{"compound": "Rh2WO7", "space_group": "P2_1, monoclinic", "method": "r²SCAN+rVV10", "remark": "the magnetic order is undecided", "maximum atomic magnetic moment μ_max [μ_B]": 0.40, "saturation magnetization [T]": 0.17, "modulus of the electron spin polarization P(EF) [%]": 22, "energy change from FM to the most stable non-FM ordering [meV per magnetic atom]": 0.0}
{"compound": "Cu4MnTiO6", "space_group": "Cm, monoclinic", "method": "r²SCAN+U", "maximum atomic magnetic moment μ_max [μ_B]": 3.33, "saturation magnetization [T]": 0.00, "energy change from FM to the most stable non-FM ordering [meV per magnetic atom]": -22}
{"compound": "VSbP", "space_group": "P2/m, monoclinic", "method": "r²SCAN+rVV10", "remark": "the magnetic order is undecided", "maximum atomic magnetic moment μ_max [μ_B]": 1.24, "saturation magnetization [T]": 0.00, "modulus of the electron spin polarization P(EF) [%]": 0.00}
{"compound": "Ru2WO7", "space_group": "P2_1/c, monoclinic", "method": "r²SCAN+rVV10", "maximum atomic magnetic moment μ_max [μ_B]": 0.93, "saturation magnetization [T]": 0.00}
{"compound": "Sr2Mn(CO3)F5", "space_group": "P2_1/c, monoclinic", "method": "r²SCAN+U", "remark": "the magnetic order is undecided", "maximum atomic magnetic moment μ_max [μ_B]": 3.34, "saturation magnetization [T]": 0.29, "energy change from FM to the most stable non-FM ordering [meV per magnetic atom]": 0.0}
{"compound": "Mg2NiTi5N8", "space_group": "R-3m, rhombohedral", "method": "DFT (r2SCAN)", "maximum atomic magnetic moment μ_max [μ_B]": 1.47, "saturation magnetization [T]": 0.00, "modulus of the electron spin polarization P(EF) [%]": 0.00, "energy change from FM to the most stable non-FM ordering [meV per magnetic atom]": -29}
{"compound": "HfMn3N", "space_group": "Pm-3m, cubic", "method": "DFT (r2SCAN)", "maximum atomic magnetic moment μ_max [μ_B]": 2.88, "saturation magnetization [T]": 1.43, "modulus of the electron spin polarization P(EF) [%]": 38, "energy change from FM to the most stable non-FM ordering [meV per magnetic atom]": 124}
{"compound": "Fe3CoB3", "space_group": "I4_1/amd, tetragonal", "method": "DFT (r2SCAN)", "remark": "the magnetic order is undecided", "maximum atomic magnetic moment μ_max [μ_B]": 2.83, "saturation magnetization [T]": 1.39, "modulus of the electron spin polarization P(EF) [%]": 20, "energy change from FM to the most stable non-FM ordering [meV per magnetic atom]": 0.0}
{"compound": "Zn2NiO3", "space_group": "P-3m1, trigonal", "method": "HSEsol", "remark": "the magnetic order is undecided", "maximum atomic magnetic moment μ_max [μ_B]": 1.69, "saturation magnetization [T]": 0.00}
{"compound": "Co3B2", "space_group": "Pnnm, orthorhombic", "method": "DFT (r2SCAN)", "maximum atomic magnetic moment μ_max [μ_B]": 1.28, "saturation magnetization [T]": 0.00, "modulus of the electron spin polarization P(EF) [%]": 0.00, "energy change from FM to the most stable non-FM ordering [meV per magnetic atom]": -6}
{"compound": "Fe3O4(OH)·2H2O", "space_group": "Cc, monoclinic", "method": "r²SCAN+U+rVV10", "maximum atomic magnetic moment μ_max [μ_B]": 3.91, "saturation magnetization [T]": 0.00, "energy change from FM to the most stable non-FM ordering [meV per magnetic atom]": -200}
{"compound": "LiSr6Cu2O9", "space_group": "Immm, orthorhombic", "method": "r²SCAN+U", "remark": "the magnetic order is undecided", "maximum atomic magnetic moment μ_max [μ_B]": 0.34, "saturation magnetization [T]": 0.00}
{"compound": "Ru2IrO7", "space_group": "Pnna, orthorhombic", "method": "r²SCAN+rVV10", "maximum atomic magnetic moment μ_max [μ_B]": 0.86, "saturation magnetization [T]": 0.00, "modulus of the electron spin polarization P(EF) [%]": 0.00, "energy change from FM to the most stable non-FM ordering [meV per magnetic atom]": -76}
{"compound": "SrCuMn2O5", "space_group": "P2_12_12_1, orthorhombic", "method": "r²SCAN+U", "maximum atomic magnetic moment μ_max [μ_B]": 3.21, "saturation magnetization [T]": 0.00, "energy change from FM to the most stable non-FM ordering [meV per magnetic atom]": -30}
{"compound": "zircon-type YCrO4", "method": "r²SCAN+U", "maximum atomic magnetic moment μ_max [μ_B]": 0.80, "saturation magnetization [T]": 0.15, "energy change from FM to the most stable non-FM ordering [meV per magnetic atom]": 5}
{"compound": "VNi3P3", "space_group": "C2/c, monoclinic", "method": "r²SCAN+rVV10", "remark": "the magnetic order is undecided", "maximum atomic magnetic moment μ_max [μ_B]": 0.74, "saturation magnetization [T]": 0.10, "modulus of the electron spin polarization P(EF) [%]": 3, "energy change from FM to the most stable non-FM ordering [meV per magnetic atom]": 1}
{"compound": "CuPt2ScO6", "space_group": "Cm, monoclinic", "method": "DFT (r2SCAN)", "maximum atomic magnetic moment μ_max [μ_B]": 0.61, "saturation magnetization [T]": 0.00, "modulus of the electron spin polarization P(EF) [%]": 0.00, "energy change from FM to the most stable non-FM ordering [meV per magnetic atom]": -6}
{"compound": "Ta2VFe4Al", "space_group": "P4/mmm, tetragonal", "method": "DFT (r2SCAN)", "maximum atomic magnetic moment μ_max [μ_B]": 1.46, "saturation magnetization [T]": 0.00, "modulus of the electron spin polarization P(EF) [%]": 0.00}
{"compound": "Lu2VO5", "space_group": "P212121", "method": "r²SCAN+U", "remark": "the magnetic order is undecided", "maximum atomic magnetic moment μ_max [μ_B]": 0.76, "saturation magnetization [T]": 0.12, "energy change from FM to the most stable non-FM ordering [meV per magnetic atom]": 0.0}
{"compound": "NiVF4", "space_group": "I4/mmm", "method": "r²SCAN+U", "maximum atomic magnetic moment μ_max [μ_B]": 2.22, "saturation magnetization [T]": 0.00, "energy change from FM to the most stable non-FM ordering [meV per magnetic atom]": -17}
{"compound": "NiAs-type MnSe", "method": "hybrid DFT (HSE06)", "maximum atomic magnetic moment μ_max [μ_B]": 4.47, "saturation magnetization [T]": 0.00, "energy change from FM to the most stable non-FM ordering [meV per magnetic atom]": -122}
{"compound": "SrCoSb2S5", "space_group": "P21/c", "method": "DFT (r2SCAN)", "maximum atomic magnetic moment μ_max [μ_B]": 2.32, "saturation magnetization [T]": 0.00, "energy change from FM to the most stable non-FM ordering [meV per magnetic atom]": -31}
{"compound": "Rh2FeAl", "space_group": "Fm-3m, cubic", "method": "DFT (r2SCAN)", "maximum atomic magnetic moment μ_max [μ_B]": 3.44, "saturation magnetization [T]": 0.99, "modulus of the electron spin polarization P(EF) [%]": 77, "energy change from FM to the most stable non-FM ordering [meV per magnetic atom]": 117}
{"compound": "Sn2VO3(BO3)", "space_group": "P2_1, monoclinic", "method": "r²SCAN+rVV10", "maximum atomic magnetic moment μ_max [μ_B]": 1.47, "saturation magnetization [T]": 0.00, "energy change from FM to the most stable non-FM ordering [meV per magnetic atom]": -1}
{"compound": "Ni2FeRuO6", "space_group": "R3, rhombohedral", "method": "r²SCAN+U", "maximum atomic magnetic moment μ_max [μ_B]": 3.85, "saturation magnetization [T]": 0.23, "energy change from FM to the most stable non-FM ordering [meV per magnetic atom]": -177}
{"compound": "RbKBa5MgFe4W2O19", "space_group": "P63mc", "method": "DFT (r2SCAN)", "maximum atomic magnetic moment μ_max [μ_B]": 3.73, "saturation magnetization [T]": 0.00, "energy change from FM to the most stable non-FM ordering [meV per magnetic atom]": -436}
{"compound": "LiPb4MnTa5S11", "space_group": "R3m, rhombohedral", "method": "DFT (r2SCAN)", "remark": "the magnetic order is undecided", "maximum atomic magnetic moment μ_max [μ_B]": 3.86, "saturation magnetization [T]": 0.00, "modulus of the electron spin polarization P(EF) [%]": 0.00}
{"compound": "Ni2MoO5", "space_group": "Cc", "method": "r²SCAN+U", "maximum atomic magnetic moment μ_max [μ_B]": 1.66, "saturation magnetization [T]": 0.00, "energy change from FM to the most stable non-FM ordering [meV per magnetic atom]": -11}
{"compound": "Li2Fe3Si3", "space_group": "P4/nmm, tetragonal", "method": "DFT (r2SCAN)", "remark": "the magnetic order is undecided", "maximum atomic magnetic moment μ_max [μ_B]": 2.03, "saturation magnetization [T]": 0.00, "modulus of the electron spin polarization P(EF) [%]": 0.00, "energy change from FM to the most stable non-FM ordering [meV per magnetic atom]": -3}
{"compound": "Ti5Si2O", "space_group": "C2/m, monoclinic", "method": "DFT (r2SCAN)", "remark": "the magnetic order is undecided", "maximum atomic magnetic moment μ_max [μ_B]": 0.54, "saturation magnetization [T]": 0.00, "modulus of the electron spin polarization P(EF) [%]": 0.00, "energy change from FM to the most stable non-FM ordering [meV per magnetic atom]": -2}
{"compound": "LaMnAlO4", "space_group": "P1, triclinic", "method": "r²SCAN+U", "maximum atomic magnetic moment μ_max [μ_B]": 4.24, "energy change from FM to the most stable non-FM ordering [meV per magnetic atom]": -88}
{"compound": "NiScAlS4", "space_group": "Cm", "method": "r²SCAN+rVV10", "maximum atomic magnetic moment μ_max [μ_B]": 1.41, "saturation magnetization [T]": 0.00, "energy change from FM to the most stable non-FM ordering [meV per magnetic atom]": -39}